At the DFT-PBEsol level, sodium orthothioborate (Na3BS3) (C2/c) ([001]–[010] shear strain: +3%) shows a softest optical mode frequency at q = 0 (negative if unstable) of 30.21 cm^-1, a mean clamped-ion dielectric constant of 3.811 and a polarization-averaged long-wavelength refractive index of 1.952.